{"formula": "carbon-doped oxide (SiCOH) with two CH3 for every three Si (amorphous Si27C18O45H54 model)", "case": "reaction Si-CH3 + H2O → Si-OH + CH4 of one molecule with one Si-CH3 bond, at one 1.84 Å bond picked for a low product, with the attacked Si bonded to 3 O and 1 C, and the leaving C to 3 H and 1 Si at angles of 107°, 112° and 113° to the bond, with the molecule beside it, before it reacts", "xc": "r²SCAN+rVV10", "remark": "the glass is a bond-switching model", "attacked-Si Bader charge [e]": 3.15, "net Bader charge on the departing C [e]": -0.78, "Bader charge of the oxygen from the molecule [e]": -1.23, "net atomic charge of the transferred H from Bader analysis [e]": 0.62}
{"formula": "hydrogenated amorphous silicon carbonitride (SiCN:H) with 39% H (modelled as Si36N22C28H54)", "case": "reaction Si-C + HBr → Si-Br + H-C of one molecule with one Si-C bond, at one 1.87 Å bond picked for a low product, with the attacked Si bonded to 1 H, 1 N and 2 C, and the leaving C to 4 Si at angles of 104°, 108° and 129° to the bond, in the product", "xc": "r²SCAN+rVV10", "remark": "the glass is a bond-switching model", "attacked-Si Bader charge [e]": 2.79, "net Bader charge on the departing C [e]": -2.13, "Bader charge of the bromine from the molecule [e]": -0.70, "net atomic charge of the transferred H from Bader analysis [e]": 0.00}
{"formula": "H-containing amorphous SiOCN (11 at.% H, simulated as Si40O40N18C10H14)", "case": "reaction Si-N + H2 → Si-H + H-N of one molecule with one Si-N bond, at one 1.75 Å bond picked for a low product, with the attacked Si bonded to 2 O and 2 N, and the leaving N to 3 Si at angles of 125° and 126° to the bond, before the molecule comes", "xc": "r²SCAN+rVV10", "remark": "the glass is a bond-switching model", "attacked-Si Bader charge [e]": 3.18, "net Bader charge on the departing N [e]": -2.29}
{"formula": "fluorine-doped silicate glass (SiOF) with 7 at% F (Si36F8O68 supercell)", "case": "reaction Si-O + NH3 → Si-NH2 + H-O of one molecule with one Si-O bond, at one 1.63 Å bond picked for a low transition state and for a low product, with the attacked Si bonded to 4 O, and the leaving O to 2 Si at an angle of 123° to the bond, in the product", "xc": "r²SCAN+rVV10", "remark": "the glass is a bond-switching model", "attacked-Si Bader charge [e]": 3.23, "net Bader charge on the departing O [e]": -1.50, "Bader charge of the nitrogen from the molecule [e]": -1.62, "net atomic charge of the transferred H from Bader analysis [e]": 0.65}
{"formula": "hydrogenated amorphous silicon carbide (a-SiC:H, 42 at.% H, Si40C44H60 cell)", "case": "reaction Si-CH3 + H2 → Si-H + CH4 of one molecule with one Si-CH3 bond, at one 1.88 Å bond picked as typical, with the attacked Si bonded to 4 C, and the leaving C to 3 H and 1 Si at angles of 109°, 112° and 113° to the bond, with the molecule beside it, before it reacts", "xc": "r²SCAN+rVV10", "remark": "the glass is a bond-switching model", "attacked-Si Bader charge [e]": 2.74, "net Bader charge on the departing C [e]": -0.71, "partial charge (Bader) on the attacking H of the molecule [e]": -0.02, "net atomic charge of the transferred H from Bader analysis [e]": 0.00}
{"formula": "amorphous SiBCN with 8% H (modelled as Si28B24N54C8H10)", "case": "reaction Si-N + HF → Si-F + H-N of one molecule with one Si-N bond, at one 1.74 Å bond picked as typical, with the attacked Si bonded to 4 N, and the leaving N to 1 B and 2 Si at angles of 116° and 121° to the bond, in the product", "xc": "r²SCAN+rVV10", "remark": "the glass is a bond-switching model; other bonds change too; the attacked bond doesn't fully break", "attacked-Si Bader charge [e]": 3.15, "net Bader charge on the departing N [e]": -2.08, "Bader charge of the fluorine from the molecule [e]": -0.88, "net atomic charge of the transferred H from Bader analysis [e]": 0.49}
{"formula": "a-SiN:H with 20 at.% H (Si44N62H26 model)", "case": "reaction Si-H + HF → Si-F + H2 of one molecule with one Si-H bond, at one 1.49 Å bond picked as typical, with the attacked Si bonded to 1 H and 3 N, and the leaving H to 1 Si, at the transition state", "xc": "r²SCAN+rVV10", "remark": "the glass is a bond-switching model", "attacked-Si Bader charge [e]": 3.04, "net Bader charge on the departing H [e]": -0.42, "Bader charge of the fluorine from the molecule [e]": -0.79, "net atomic charge of the transferred H from Bader analysis [e]": 0.36}
{"formula": "organosilicate glass (SiCOH) with CH2 as a quarter of its bridges (modelled as Si32C16O48H32)", "case": "reaction Si-O + HF → Si-F + H-O of one molecule with one Si-O bond, at one 1.62 Å bond picked for a low product, with the attacked Si bonded to 4 O, and the leaving O to 2 Si at an angle of 162° to the bond, before the molecule comes", "xc": "r²SCAN+rVV10", "remark": "the glass is a bond-switching model", "attacked-Si Bader charge [e]": 3.28, "net Bader charge on the departing O [e]": -1.64}
{"formula": "Si2N2O in the amorphous state", "case": "reaction Si-O + H2O → Si-OH + H-O of one molecule with one Si-O bond, at one 1.64 Å bond picked as typical, with the attacked Si bonded to 1 O and 3 N, and the leaving O to 2 Si at an angle of 114° to the bond, at the transition state", "xc": "r²SCAN+rVV10", "remark": "a learned potential made the glass; the attacked bond doesn't fully break", "attacked-Si Bader charge [e]": 3.14, "net Bader charge on the departing O [e]": -1.55, "Bader charge of the oxygen from the molecule [e]": -1.43, "net atomic charge of the transferred H from Bader analysis [e]": 0.67}
{"formula": "a-Si:H supercell of composition H12Si108 (hydrogen atomic fraction 10%)", "case": "reaction Si-H + HF → Si-F + H2 of one molecule with one Si-H bond, at one 1.49 Å bond picked for a low transition state, with the attacked Si bonded to H at 1.49, H at 1.49, Si at 2.30 and Si at 2.30 Å, and the leaving H to Si at 1.49 Å, the 2nd of 2 such, before the molecule comes", "xc": "r²SCAN+rVV10", "remark": "a learned potential made the glass", "attacked-Si Bader charge [e]": 1.36, "net Bader charge on the departing H [e]": -0.63}
{"formula": "a-SiCN:H with 21 at.% H (modeled as Si46N32C26H28)", "case": "reaction Si-N + NH3 → Si-NH2 + H-N of one molecule with one Si-N bond, at one 1.79 Å bond picked for a low transition state and for a low product, with the attacked Si bonded to 1 H and 3 N, and the leaving N to 3 Si at angles of 89° and 120° to the bond, in the product", "xc": "r²SCAN+rVV10", "remark": "the glass is a bond-switching model; the molecule falls apart with next to no barrier", "attacked-Si Bader charge [e]": 3.01, "net Bader charge on the departing N [e]": -2.00, "Bader charge of the nitrogen from the molecule [e]": -1.61, "net atomic charge of the transferred H from Bader analysis [e]": 0.44}
{"formula": "SiO2 (amorphous, Si:OH = 6:1, model formula Si36O75H6)", "case": "reaction Si-OH + H2O → Si-OH + H2O of one molecule with one Si-OH bond, at one 1.62 Å bond picked for a low product, with the attacked Si bonded to 4 O, and the leaving O to 1 H and 1 Si at an angle of 116° to the bond, with the molecule beside it, before it reacts", "xc": "r²SCAN+rVV10", "remark": "the glass is a bond-switching model", "attacked-Si Bader charge [e]": 3.27, "net Bader charge on the departing O [e]": -1.42, "Bader charge of the oxygen from the molecule [e]": -1.35, "net atomic charge of the transferred H from Bader analysis [e]": 0.67}
{"formula": "ordinary-density a-SiO2 constructed with a bond-switching algorithm", "case": "reaction Si-O + H2O → Si-OH + H-O of one molecule with one Si-O bond, at one 1.63 Å bond picked for a low transition state, with the attacked Si bonded to 4 O, and the leaving O to 2 Si at an angle of 130° to the bond, with the molecule beside it, before it reacts", "xc": "r²SCAN+rVV10", "remark": "the glass is a bond-switching model", "attacked-Si Bader charge [e]": 3.28, "net Bader charge on the departing O [e]": -1.62, "Bader charge of the oxygen from the molecule [e]": -1.34, "net atomic charge of the transferred H from Bader analysis [e]": 0.67}
{"formula": "silicon-rich hydrogenated amorphous silicon nitride (SiN:H) with 13% H (modelled as Si52N56H16)", "case": "reaction Si-H + HF → Si-F + H2 of one molecule with one Si-H bond, at one 1.47 Å bond picked as typical, with the attacked Si bonded to 1 H and 3 N, and the leaving H to 1 Si, in the product", "xc": "r²SCAN+rVV10", "remark": "the glass is a bond-switching model", "attacked-Si Bader charge [e]": 3.17, "Bader charge of the fluorine from the molecule [e]": -0.87}
{"formula": "PSG with a 1:8 P:Si atomic ratio (modeled as Si32P4O74)", "case": "reaction Si-O + NH3 → Si-NH2 + H-O of one molecule with one Si-O bond, at one 1.61 Å bond picked as typical, with the attacked Si bonded to 4 O, and the leaving O to 2 Si at an angle of 156° to the bond, with the molecule beside it, before it reacts", "xc": "r²SCAN+rVV10", "remark": "the glass is a bond-switching model", "attacked-Si Bader charge [e]": 3.28, "net Bader charge on the departing O [e]": -1.64, "Bader charge of the nitrogen from the molecule [e]": -1.20, "net atomic charge of the transferred H from Bader analysis [e]": 0.41}
{"formula": "amorphous Si3N4", "case": "reaction Si-N + H2 → Si-H + H-N of one molecule with one Si-N bond, at one 1.75 Å bond picked as typical, with the attacked Si bonded to 4 N, and the leaving N to 3 Si at angles of 113° and 123° to the bond, at the transition state", "xc": "r²SCAN+rVV10", "remark": "a learned potential made the glass; the attacked bond doesn't fully break", "attacked-Si Bader charge [e]": 3.08, "net Bader charge on the departing N [e]": -2.14, "partial charge (Bader) on the attacking H of the molecule [e]": -0.56, "net atomic charge of the transferred H from Bader analysis [e]": 0.34}
{"formula": "H-free amorphous silicon oxycarbide with 9 at.% C (Si42C10O64 model)", "case": "reaction Si-O + HF → Si-F + H-O of one molecule with one Si-O bond, at one 1.67 Å bond picked for a low transition state, with the attacked Si bonded to 4 O, and the leaving O to 2 Si at an angle of 133° to the bond, at the transition state", "xc": "r²SCAN+rVV10", "remark": "the glass is a bond-switching model", "attacked-Si Bader charge [e]": 3.26, "net Bader charge on the departing O [e]": -1.55, "Bader charge of the fluorine from the molecule [e]": -0.79, "net atomic charge of the transferred H from Bader analysis [e]": 0.71}
{"formula": "organosilicate glass (SiCOH) with one methyl group to each Si (modelled as Si22C22O33H66)", "case": "reaction Si-CH3 + H2O → Si-OH + CH4 of one molecule with one Si-CH3 bond, at one 1.83 Å bond picked for a low product, with the attacked Si bonded to 3 O and 1 C, and the leaving C to 3 H and 1 Si at angles of 108°, 111° and 113° to the bond, in the product", "xc": "r²SCAN+rVV10", "remark": "the glass is a bond-switching model", "attacked-Si Bader charge [e]": 3.26, "Bader charge of the oxygen from the molecule [e]": -1.46}
{"formula": "amorphous ZrSiO4", "case": "reaction Si-O + H2O → Si-OH + H-O of one molecule with one Si-O bond, at one 1.67 Å bond picked for a low transition state, with the attacked Si bonded to 4 O, and the leaving O to 1 Si and 2 Zr at angles of 98° and 105° to the bond, with the molecule beside it, before it reacts", "xc": "r²SCAN+rVV10", "remark": "a learned potential made the glass; other bonds change too", "attacked-Si Bader charge [e]": 3.22, "net Bader charge on the departing O [e]": -1.48, "Bader charge of the oxygen from the molecule [e]": -1.35, "net atomic charge of the transferred H from Bader analysis [e]": 0.67}
{"formula": "organosilicate glass (SiCOH) with CH3/Si = 1/3 (Si30C10O55H30 model)", "case": "reaction Si-O + NH3 → Si-NH2 + H-O of one molecule with one Si-O bond, at one 1.62 Å bond picked for a low transition state, with the attacked Si bonded to 4 O, and the leaving O to 2 Si at an angle of 122° to the bond, with the molecule beside it, before it reacts", "xc": "r²SCAN+rVV10", "remark": "the glass is a bond-switching model; the starting state may be no true minimum", "attacked-Si Bader charge [e]": 3.26, "net Bader charge on the departing O [e]": -1.63, "Bader charge of the nitrogen from the molecule [e]": -1.19, "net atomic charge of the transferred H from Bader analysis [e]": 0.41}
{"formula": "amorphous Hf2Si2O5N2", "case": "reaction Si-O + HF → Si-F + H-O of one molecule with one Si-O bond, at one 1.63 Å bond picked as typical, with the attacked Si bonded to 1 O and 3 N, and the leaving O to 2 Si at an angle of 132° to the bond, in the product", "xc": "r²SCAN+rVV10", "remark": "a learned potential made the glass; the molecule splits at another bond first; the attacked bond doesn't fully break", "attacked-Si Bader charge [e]": 3.18, "net Bader charge on the departing O [e]": -1.57, "Bader charge of the fluorine from the molecule [e]": -0.88, "net atomic charge of the transferred H from Bader analysis [e]": 0.68}